Task: estimate the DFT-r2SCAN result for cubic GaTi₄S₈ [F-43m].
Answer: energy of formation -1.46 eV per atom